Computed values

With HISS, we obtain for an O vacancy with added F near the interface of orthorhombic HfO2(100) on amorphous SiO2 (0.3 Å into the orthorhombic HfO2 from interface 1) (remark: one site in one model; includes a wider rearrangement of the stack; not checked against measurements) a binding energy (positive if bound) relative to a free F atom (charge +1 before and after) of 7.20 eV.

With RPBE, we obtain for diffusion of Ta-site Cu via Ta vacancies in rocksalt tantalum monocarbide in Fm-3m (path: the lowest for long-range travel) (remark: a rival form or path lies close; not checked against measurements) a lowest principal value of the saddle's elastic dipole less the ground state's orientation average (positive if it expands the crystal) of 5.5 eV, a middle principal value of the saddle's elastic dipole less the ground state's orientation average (positive if it expands the crystal) of 12.2 eV and a highest principal value of the saddle's elastic dipole less the ground state's orientation average (positive if it expands the crystal) of 26.9 eV.

With HISS, we obtain for an O vacancy near the interface of Al2O3 on In-terminated InAs(001) (0.4 Å into the amorphous Al2O3 from interface 1, the upper cation-terminated (001) face of InAs against Al2O3) (remark: one site in one model; shallow levels aren't counted; includes a wider rearrangement of the stack; a lower structure may be missing) a stable charge across the gap of InAs of 2 e.

Calculations on Pca2₁ HfO2 with 12.5% Ti on the cation sites (on a (111) polar-phase template at +2% epitaxial strain, in its own energetically favored orientation, one Hf28Ti4O64 quasirandom configuration) with r2SCAN+rVV10 (remark: not checked against measurements) yield a theoretical band gap (counting any defect levels) of 3.34 eV.

With ωB97X-D3(BJ), we obtain for the ligand-exchange pathway from HfCl4 + Ga(CH3)3 to Hf(CH3)Cl3 + Ga(CH3)2Cl in the gas phase a reaction entropy at 298 K and 1 bar of 18.3 J/(mol K) and a zero-point contribution to the reaction enthalpy of -1.3 kJ/mol.

Calculations on the C_Al defect in aluminium antimonide in F-43m (q = -1, no scattering by free electrons or holes) with PBEsol (partly with r2SCAN force constants) + T-matrix and Boltzmann transport (remark: the same calculation in r2SCAN missed its lab check on dopants that give free carriers; the defect's scattering is probably a little low; from a small supercell, whose images affect the defect strongly) yield a threshold defect concentration (lowering the lattice thermal conductivity at 300 K by 10%) of 1.6e+19 cm⁻³ and a threshold defect concentration (lowering the lattice thermal conductivity at 300 K by 50%) of 2e+20 cm⁻³.

Calculations on the CH3N–H bond-breaking step CH3NH* → CH3N* + H* on Al-terminated D023-ZrAl3(110) with r2SCAN+rVV10//rev-vdW-DF2 (remark: not checked against measurements) yield a reaction energy (each species adsorbed separately) of 0.30 eV.

With r²SCAN, we obtain for substitutional Ni on the Al site at a pure-edge threading dislocation (b = a) in aluminium nitride in P63mc (Burgers vector 1/3⟨11-20⟩, line along [0001], glide plane (1-100), core structure: 4 ring, one defect per 10.0 Å of line) (remark: this method missed its lab check in Si; the clean core has a lower form, which was corrected for; the core shifts or is rebuilt, so it depends on the defects' spacing) a binding energy to the dislocation (positive if they attract, charge -1) of 1.59 eV, a binding energy to the dislocation (positive if they attract, charge +1) of 1.91 eV and a binding energy to the dislocation (positive if they attract, charge 0) of 1.20 eV.

Calculations on the etch step (*Si)(*SiH)2SiI + HI(g) → (*Si)(*SiH)SiI2 + *SiH2 (HI breaking the Si-Si chain bond) on Si(110), with one H on each top Si atom (1.25 nm² cell) with r2SCAN+rVV10 yield a zero-point correction to the adsorption energy before reaction of 0.02 eV and a zero-point correction to the reaction energy (from the separated reactants to the product) of 0.04 eV.

With r²SCAN, we obtain for Ir dissolved in nickel disilicide in Fm-3m (chemical potentials bounded by the elemental phases or spontaneous vacancy formation, competing compounds not considered) (remark: this method missed its lab check; this route is in doubt) an equilibrium activation energy of diffusion by Ni vacancies, from its most stable site (Ni-rich) of 6.59 eV and an equilibrium activation energy of diffusion by Ni vacancies, from its most stable site (Si-rich) of 6.26 eV.

With LAK ΔSCF on r2SCAN geometries, we obtain for an O atom (neighbours Zn at 1.88 Å (which has 4 O), Zn at 1.98 Å (2 O), Zn at 2.01 Å (4 O), Zn at 2.12 Å (4 O); 3.12 Å from the defect) at an O vacancy with one H 2.6 Å away (charge -1; as H on metal; the missing O was bonded to 4 Zn; the metals nearest to the vacant site are Zn at 1.5 Å, Zn at 1.6 Å, Zn at 1.8 Å, Zn at 2.1 Å and Zn at 3.5 Å) in amorphous ternary oxide containing gallium and zinc in a mole ratio of 1 to 2 (remark: not checked against measurements; a learned potential made the glass; metals trap two of the electrons, and in HSE06 such forms are almost never as stable as charge +1; without the cell's charged background, about 0.2 eV higher per unit of positive charge) a core-level O 1s binding-energy shift (relative to its element's mean in the defect-free film) of 0.11 eV.

With r²SCAN, we obtain for indium(III) arsenide in F-43m (stretched equally in all directions within (100), thickness unconstrained) a distance between the In-As neighbours that the load stretches most (at 0% biaxial strain) of 2.646 Å, a distance between the In-As neighbours that the load stretches most (at 0.8% biaxial strain) of 2.652 Å, a distance between the In-As neighbours that the load stretches most (at 2% biaxial strain) of 2.662 Å, a distance between the In-As neighbours that the load stretches most (at 4% biaxial strain) of 2.678 Å, a distance between the In-As neighbours that the load stretches most (at 6% biaxial strain) of 2.695 Å and a distance between the In-As neighbours that the load stretches most (at 8% biaxial strain) of 2.712 Å.

Calculations on a nearest-neighbor Cu_i–C_O pair in alpha-aluminium oxide in R-3c (charge 0, spin 1/2, about C1 symmetry, nucleus: O with 4 Al at 1.92 to 2.07 Å and 1 Cu at 2.05 Å, 2.05 Å from the atom with the most spin) with HSE06 yield a principal ¹⁷O hyperfine value (smallest in size) of -29.3 MHz, a principal ¹⁷O hyperfine value (middle in size) of -29.5 MHz, a principal ¹⁷O hyperfine value (largest in size) of -51.9 MHz and a core-polarization part of the isotropic ¹⁷O hyperfine coupling of 5.41 MHz.

Calculations on CHCC/NiAl(100) (Al-terminated) with rev-vdW-DF2 yield a shortest bond from adsorbate C to surface Al of 2.02 Å, a longest C-C bond length within the adsorbate of 1.37 Å and a C-H bond length within the adsorbate of 1.09 Å.

Calculations on a 5-atom Nb cluster on bare θ-TaN(0001), ending in Ta (lowest flat-lying form) with PBEsol yield a shortest Nb-Nb distance within the cluster of 2.35 Å, a shortest distance to a surface Ta atom of 2.59 Å, a net Bader charge on the cluster of -0.27 e, a net Hirshfeld spin moment on the cluster of 0.0 μB and an adhesion energy against the free cluster frozen in this shape (positive if bound) of 19.31 eV.

With HISS, we obtain for In on Ge's site next to a vacancy of Ge in diamond-cubic Ge in Fd-3m (net spin 0 μB at charge -1 and 1 μB at charge -2) (remark: it has rearranged away from the named sites; the spin is unsure; such values missed their lab check) a relaxation energy (charge -1, from the geometry of charge -2) of 0.02 eV, a Huang Rhys factor (charge -1, from the geometry of charge -2) of 1.2, an effective phonon energy (charge -1, along the -1/-2 configuration coordinate) of 18 meV, a relaxation energy (charge -2, from the geometry of charge -1) of 0.02 eV, a Huang Rhys factor (charge -2, from the geometry of charge -1) of 1.3 and an effective phonon energy (charge -2, along the -1/-2 configuration coordinate) of 18 meV.

Calculations on a Zn atom (bonded to 4 O; 3.46 Å from the defect) at interstitial H (charge -1; as a hydroxyl; nearest metals Zn at 2.2 Å, Zn at 2.5 Å, Zn at 2.6 Å, In at 2.8 Å and In at 2.9 Å) in amorphous ternary oxide containing indium and zinc in a mole ratio of 1 to 2 with HSE06 on r2SCAN geometries (remark: such values missed their lab check; a learned potential made the glass; it may ionize in a larger cell; metals trap two of the electrons, and in HSE06 such forms are almost never as stable as charge +1) yield a quadrupole coupling C_Q of ⁶⁷Zn of -29.1 MHz.

With binary-encounter-Bethe (BEB) theory on Hartree-Fock orbitals with an ωB97M-V threshold, we obtain for gaseous POBr3 (name: tribromooxophosphorus) (remark: not checked against measurements) a total electron-impact ionization cross section at 12 eV of 0.249 Å² and a total electron-impact ionization cross section at 15 eV of 1.98 Å².

Calculations on the reaction H2O(g) + C2H5* → OH* + C2H6(g) (exchange with a surface group; the molecule's H atom bonds to the surface group's C atom, and the rest of the molecule stays on the surface) at a surface Ga atom on otherwise clean (11-20)-oriented GaN surface (H bonded to a neighbouring N, A = 1.14 nm² per cell) with transition-state theory on RPBE//r2SCAN+rVV10 (remark: not checked against measurements) yield a log10 of the rate of crossing the barrier in s⁻¹ (from the gas at 1 Torr, per free site, 700 °C) of 0.0, a log10 of the rate of crossing the barrier in s⁻¹ (from the gas at 1 Torr, per free site, 900 °C) of 0.4, a log10 of the rate of crossing the barrier in s⁻¹ (from the gas at 1 Torr, per free site, 1100 °C) of 0.8, a log10 of the rate constant of crossing the barrier in s⁻¹ (from the adsorbed state, 700 °C) of 6.5, a log10 of the rate constant of crossing the barrier in s⁻¹ (from the adsorbed state, 900 °C) of 7.7 and a log10 of the rate constant of crossing the barrier in s⁻¹ (from the adsorbed state, 1100 °C) of 8.5.

Calculations on titanium disilicide in Cmcm (C49 (a < c < b), (010)/[001] shear system, other stresses relaxed) with r²SCAN yield a distance between the Ti-Si neighbours that the load stretches most (at 0% shear strain) of 2.664 Å, a distance between the Ti-Si neighbours that the load stretches most (at 1.4% shear strain) of 2.682 Å, a distance between the Ti-Si neighbours that the load stretches most (at 3.5% shear strain) of 2.711 Å, a distance between the Ti-Si neighbours that the load stretches most (at 7% shear strain) of 2.766 Å, a distance between the Ti-Si neighbours that the load stretches most (at 10.5% shear strain) of 2.830 Å and a distance between the Ti-Si neighbours that the load stretches most (at 14% shear strain) of 2.914 Å.

With PBEsol, we obtain for the band of the bend of OH bonded to Hf and Si (one mode per cell) at the reacting site before the step O-HfCl3* + H2Se → O-HfCl2(SeH)* + HCl (earlier: HfCl4 binds at O-H and loses Cl as HCl) on hydroxylated α-cristobalite SiO2(101) (single silanols, 4.9 OH/nm²) (cell area 1.6 nm²) (remark: not checked against measurements) an infrared intensity (per cell, field normal to the surface) of 78 km/mol.

Calculations on the short-circuited Pt/o-Hf0.5Zr0.5O2/Pt heterostructure (polar Pca2_1 phase, all layers (111)-oriented) (6 cation planes thick, ordered alloy, fcc Pt strained to fit the film, abrupt single-domain model, polarization counted from cubic fluorite, with Al in place of all the outermost cations and 1/2 O removed for each outermost cation at its top interface, polarized toward the top interface) with PBEsol on r2SCAN+rVV10 geometries (remark: not checked against measurements; an electrode reconstructed; an electrode reconstructed in the reference capacitor) yield a shift of the top interface's electron barrier from the stoichiometric interface's of 0.46 eV.

Calculations on aqueous [Ru(SO4)2(OH)(H2O)3]²⁻ (octahedral, doublet, ligand bound by 2 sulfuryl O; ligand, in any protonation state: sulfate) with B3LYP-D4/C-PCM with no outer waters yield a highest harmonic wavenumber of 3772 cm-1.

With rev-vdW-DF2, we obtain for an ordered monolayer of the carboxylic acid C19H38O2 (R-COOH → RCOO* + ½ H2, R = octadecyl) on bare Co(0001) substrate (4.76 molecules/nm², 1 per cell) (remark: this kind of calculation missed its lab check) a monolayer thickness (from the uncoated surface's top atom to the molecules', not counting H) of 21.6 Å.

With r²SCAN, we obtain for interstitial Na at the C core of the basal 90° Shockley partial in SiC in P63mc (4H polytype, Burgers vector 1/3⟨1-100⟩, line along ⟨11-20⟩, glide plane (0001), core structure: glide set, with the single-period reconstruction, one defect per 12.3 Å of line) a distance from Na to its nearest atom (in the bulk, charge +1) of 2.09 Å and a Löwdin charge of Na (in the bulk, charge +1) of 0.82 e.

With LAK ΔSCF on r2SCAN geometries, we obtain for a Zn atom (with a share of the trapped electrons; neighbours O at 2.00, 2.03 and 2.03 Å; nearest metal Ga at 2.36 Å; 2.88 Å from the defect) at interstitial H (charge -1; as a hydroxyl; nearest metals Ga at 2.5 Å, Ga at 2.6 Å, Zn at 2.6 Å, Zn at 2.9 Å and Zn at 3.4 Å) in amorphous Ga-Zn oxide (Ga:Zn = 1:1) (remark: not checked against measurements; a learned potential made the glass; metals trap two of the electrons; includes a lasting rearrangement of the glass; without the cell's charged background, about 0.2 eV higher per unit of positive charge) a core-level Zn 2p binding-energy shift (relative to its element's mean in the defect-free film) of -0.34 eV.

With PBEsol on rescaled r2SCAN geometries, we obtain for a free-standing (110) nanofilm (thickness 0.7 nm) of niobium metal in Im-3m (3 layers of atoms, upper face decorated with ordered nitrogen adatoms (6.4 nm⁻²), J ∥ [001], T = 300 K) (remark: not checked against measurements) a ballistic conductance per width of 10.6 G₀/nm, a ballistic conductance per cross-sectional area of 1.18 ×10¹⁵ S/m², a ratio to the bulk's ballistic conductance per area of 0.598, a ratio to the bulk's conductivity (at the same constant relaxation time) of 0.475 and a ratio to the clean film's ballistic conductance (along the same crystal direction) of 0.648.

With r²SCAN, we obtain for RuSi in Pm-3m (in shear on (123) along [-1-11], other stresses relaxed) a strain normal to the plane (at 1.4% shear strain) of -0.3 %, a strain normal to the plane (at 3.5% shear strain) of -0.6 %, a strain normal to the plane (at 7% shear strain) of -0.7 %, a strain normal to the plane (at 10.5% shear strain) of -0.5 % and a strain normal to the plane (at 14% shear strain) of 0.1 %.

With r²SCAN, we obtain for the recoil ejection of Ge from the surface of fluorinated rutile GeO2(110), with 5.6 terminal F and 5.6 bridging F per nm² (kick along the outward normal to the Ge atom, which has 4 Ge-O and 2 Ge-F bonds to the surface and lies 1.96 Å below the highest atom, 1.07 nm² cell at 0 K) (remark: not checked against measurements) a frozen-atom removal energy (to take neutral Ge far away with every atom frozen) of 16.18 eV.

Calculations on the reaction Hf-O + HF → Hf-F + H-O of one molecule with one Hf-O bond in La2Hf2O7 with an amorphous structure (one reaction site chosen for a low transition state: 2.03 Å bond, attacked Hf 6-fold coordinated by O, leaving O linked to 1 Hf and 3 La, making angles of 87°, 95° and 96° with the bond) with r2SCAN+rVV10 (remark: this method missed its lab check on reaction energies; a learned potential made the glass; other bonds change too; the search is unsure in glasses with a metal; the molecule falls apart with no barrier; the attacked bond doesn't fully break; the energy may include a settling of the glass) yield a free energy of reaction (each gas at 1 bar, 25 °C) of -0.96 eV, a free energy of reaction (each gas at 1 bar, 400 °C) of -0.39 eV and a free energy of reaction (each gas at 1 bar, 900 °C) of 0.35 eV.

Calculations on Cl on S's site with added H (charge +2; 0.6 Å into the monolayer MoS2 from the interface; nearest its centre are Cl at 1.5 Å, H at 1.5 Å and O at 1.9 Å) in a stack of single-layer MoS2 with an amorphous HfO2 overlayer with PBEsol on HSE06+D3(BJ) geometries (remark: atoms' shifts narrowly missed their lab check; one small model of the interface) yield an initial-state S 2p binding-energy shift caused by the defect (one atom 4.2 Å from the defect's centre, the lower in value of 2 sorts there) of 0.39 eV, an initial-state S 2p binding-energy shift caused by the defect (one atom 4.2 Å from the defect's centre, the higher in value of 2 sorts there) of 0.53 eV, an initial-state O 1s binding-energy shift caused by the defect (one atom 4.3 Å from the defect's centre) of 0.21 eV, an initial-state O 1s binding-energy shift caused by the defect (one atom 4.4 Å from the defect's centre) of 0.33 eV and an initial-state S 2p binding-energy shift caused by the defect (one atom 4.5 Å from the defect's centre) of 0.37 eV.

Calculations on the Ce_Al defect in rhombohedral lanthanum aluminum oxide in R-3c with HSE06 yield a distance from the Ce atom to its nearest neighbour, O (charge +1) of 2.11 Å, a displacement of the Ce atom from the lattice site (charge +1) of 0.00 Å, a distance from the Ce atom to its nearest neighbour, O (charge 0) of 2.18 Å and a displacement of the Ce atom from the lattice site (charge 0) of 0.00 Å.